Simulation summary

formula  symmetry  case  functional  remark  result
germanium (Ge)  Fd3̄m  primary knock-on germanium atom, E_PKA = 27.1 eV, one run, T = 0 K, 144 atoms, CN = 4 (Ge), initial velocity along [0.69 1 -0.38], 54° off the PKA→bonded neighbor vector, impact parameter b = 1.3 Å to Ge 4.5 Å ahead  PBEsol on r2SCAN geometries  not checked against measurements  excess potential energy ΔE_pot over the pristine lattice at the trajectory's highest-energy snapshot 17.02 eV
*C₂H₆ → *C₂H₅ + *H over Mo(111)  -  -  RPBE//rev-vdW-DF2  not checked against measurements  ΔE_r (each adsorbed species calculated separately) 0.02 eV
substitutional H on an O site (H_O) in low-density amorphous InGaZnO₄ (5.53 g/cm³)  -  E_F = E_CBM, μ referenced to ½O₂ and ½H₂  DFT-r2SCAN  a learned potential made the glass; not checked against measurements; some of its traps are shallow in r2SCAN, and may ionise in a larger cell  formation energy standard deviation among defect sites, charge -1 0.43 eV
Si0.5Ge0.5(100)-(2×1), with one Cl on each dimer atom  -  etch step (*Ge)SiCl3 → *GeCl + SiCl2(g) (SiCl2 leaving; once the site has reacted with 2 Cl2), at the Si that starts bonded to Cl at 2.07, Cl at 2.07, Cl at 2.08, Cl at 2.69 and Ge at 2.55 Å, whose 2.07 Å bond breaks, whose 2.55 Å bond breaks, 1.22 nm² cell  rev-vdW-DF2//r2SCAN+rVV10  not checked against measurements; includes the strain of a crowded layer; one random arrangement of the alloy; other bonds change too  reaction energy (to the separated products, at the best site found) 0.90 eV